DFT results

Within r2SCAN+rVV10, CdSnAs2 (Pbam) is found to have an elastic shear modulus of 20 GPa and a Young modulus of 51 GPa. As measured, CdSnAs2 (I-42d) has a Young's modulus of 75 GPa.
Ni2IrPt2Cu9Ga2 (P2/m) was studied in r2SCAN+rVV10, where its volumetric mass density equals 12.00 g/cm3, its energy above the convex hull of competing phases equals 71 meV/atom, its cohesive energy per atom equals 4.70 eV per atom and its Fermi-level density of states equals 0.38 per eV per atom.
Lu2Be17 (R-3m) was studied in r2SCAN, where its volumetric mass density equals 4.49 g/cm3, its energy above the convex hull of competing phases equals 14 meV/atom, its cohesive energy per atom equals 4.03 eV per atom and its Fermi-level density of states equals 0.18 per eV per atom.
HfSnO3 (R-3) was studied in r2SCAN, where its theoretical smallest direct band-gap energy Eg,dir equals 3.78 eV.
Within r2SCAN, Na3LiZr2O6 (C2/m) is found to have an elastic shear modulus of 60 GPa and a Young modulus of 148 GPa.
Within r2SCAN+rVV10, Ga3AsS3 (Cm) is found to have a volumetric mass density of 4.10 g/cm3, an energy above the convex hull of competing phases of 19 meV/atom and a cohesive energy per atom of 3.74 eV per atom.
CsBiMoO6 (Pnma) was studied in r2SCAN+U, where its formation energy from the elements equals -1.67 eV per atom.
Cs2Ni9In7Sb4 (R-3m) was studied in r2SCAN+rVV10, where its average volume per atom equals 21.1 Å^3/atom.
Within r2SCAN, La3SbN (Pm-3m) is found to have a formation energy from the elements of -1.23 eV per atom.
Within r2SCAN, the (11-1) facet of Dy8Si8O27 (P2/m) (remark: 4f levels left out) is found to have a VBM depth below vacuum of 5.64 eV.
Within r2SCAN, the (11-23) facet of ScMo2N3 (R32) is found to have a surface formation energy of 2.57 J/m2.
Within the study of a defect (r2SCAN, against HSE06's band edges), an oxygen-site vacancy in NdTaO4 (neodymium tantalate) (P21/c) is found to have a mid-gap defect formation energy in the most favourable chemical-potential limit of -1.24 eV.
Within r2SCAN, ZnP3Br2 (I-42d) is found to have a theoretical bandgap energy of 3.12 eV.
Within the study of doping limits (r2SCAN, against HSE06's band edges), SrSiAs2 (I-42d) is found to have an E_pin(p-type) − E_VBM of -0.83 eV.
Within r2SCAN+D4, LaGaC6 (C2/m) (spin-restricted) is found to have a volumetric mass density of 4.67 g/cm3 and a Fermi-level density of states of 0.117 per eV per atom.
TiTaCo2SiP (P-4m2) was studied in r2SCAN+rVV10, where its magnetic moment equals 0.00 μB per atom.